Simulation summary

LAK on r2SCAN geometries predicts that an In atom (bonded to 6 O at 2.05 to 2.34 Å) in low-density a-InGaZnO$_{4}$ (ρ = 5.53 g/cm³) (defect-free, quenched sample 5) (remark: such values missed their lab check, which had only other elements; a learned potential made the glass) has a ¹¹⁵In nuclear quadrupole coupling constant (C_Q) of 141 MHz.